DFT results

crystal  symmetry  system  theory  result
Ca<sub>2</sub>TiO<sub>4</sub>  P4<sub>1</sub>22  +1% uniaxial strain along [001]  GGA-PBEsol  electron effective mass m* 1.32 m_e
MgAuF<sub>5</sub>  P-1  -  AM05  lowest zone-center optical phonon frequency (negative if imaginary) 123.2 cm^-1